tetragonal Sr2ZnSe2F2 in P-4m2, in the unit cell of Sr2ZnTe2F2 by LDA (remark: without LO-TO splitting) => highest zone-center phonon frequency 288 cm-1
trigonal Pt2SSe2Te in P3m1 by rVV10 (remark: without LO-TO splitting) => highest zone-center phonon frequency 274 cm-1
orthorhombic In3PAs2 in Cmc2_1 by GFN1-xTB (tight binding) (remark: without LO-TO splitting) => highest zone-center phonon frequency 335 cm-1
perovskite potassium tantalate, -1.5% (110) biaxial strain by PBEsol (remark: without LO-TO splitting) => highest zone-center phonon frequency 589 cm-1; vs experiment: unstrained KTaO3 (cubic perovskite, Pm-3m): highest zone-centre phonon = 838 cm⁻¹ (232 K, infrared reflectance)
InGaBi2O8 in P-1 by PBEsol (remark: without LO-TO splitting) => highest zone-center phonon frequency 663 cm-1
tetragonal barium iron rhodium phosphide BaFeRhP2 in I-4m2 by r2SCAN (remark: without LO-TO splitting) => highest zone-center phonon frequency 401 cm-1
tetragonal barium aluminum niobate (Ba2AlNbO6) in P4/mmm by PBEsol (remark: without LO-TO splitting) => highest zone-center phonon frequency 684 cm-1
Cd2Mg5O7 in R3m by r2SCAN (remark: without LO-TO splitting) => highest zone-center phonon frequency 690 cm-1